Computed values

Within r2SCAN+rVV10, the cadmium beryllium selenide Cd₃BeSe₄ (P4̄3m) is found to have a density of 5.47 g/cm³, an energy relative to competing phases of 37 meV per atom and a cohesive energy (E_coh) of 3.07 eV per atom.
the barium magnesium iridium germanide Ba₂MgIr₄Ge₄ (Cmcm) was studied in r2SCAN+rVV10, where its volume equals 20.7 Å³/atom.